Simulation summary

DFT-r2SCAN gives an O atom (bonded to 1 In and 2 Ga at 1.83 to 2.10 Å) in amorphous InGaZnO4 (defect-free, quenched sample 4) (remark: such values missed their lab check; a learned potential made the glass) a ¹⁷O quadrupole coupling constant (C_Q) of 4.78 MHz and an electric-field-gradient (EFG) asymmetry η of 0.01.